Computed values

2H-stacked MoTe2 (P63/mmc) in which hafnium substitutes for 4.17% of the molybdenum atoms (impurity density 5.4×10²⁰ cm⁻³), bulk layered crystal, periodic array of neutral dopants, at the undoped r2SCAN+rVV10 lattice, site symmetry mm2, no spin-orbit coupling; TASK on r²SCAN+rVV10 geometries (remark: not checked against measurements; another form is close in energy, and other methods may prefer it); energy of the K conduction valley above the CBM, undoped host 0.027 eV; change on doping of the K conduction-band valley energy relative to E_C 0.028 eV; energy separation of the K valence valley below the VBM in the pristine host 0.038 eV; doped-minus-undoped depth of the valence valley at K below the valence band edge -0.053 eV
2H-stacked MoTe2 (P63/mmc) in which antimony substitutes for 2.08% of the tellurium atoms (impurity density 5.4×10²⁰ cm⁻³), bulk layered crystal, periodic array of neutral dopants, at the undoped r2SCAN+rVV10 lattice, no spin-orbit coupling; LAK on r²SCAN+rVV10 geometries (remark: not checked against measurements); energy of the K conduction valley above the CBM, undoped host 0.172 eV; change on doping of the K conduction-band valley energy relative to E_C 0.002 eV; energy separation of the K valence valley below the VBM in the pristine host 0.025 eV; doped-minus-undoped depth of the valence valley at K below the valence band edge 0.025 eV
2H-MoTe2 (P63/mmc) with S on 2.08% of the Te sites (5.4×10²⁰ cm⁻³), bulk layered crystal, periodic array of neutral dopants, at the undoped r2SCAN+rVV10 lattice, no spin-orbit coupling; r²SCAN on r²SCAN+rVV10 geometries (remark: not checked against measurements); energy of the K conduction valley above the CBM, undoped host 0.139 eV; change on doping of the K conduction-band valley energy relative to E_C -0.030 eV; energy separation of the K valence valley below the VBM in the pristine host 0.071 eV; doped-minus-undoped depth of the valence valley at K below the valence band edge 0.032 eV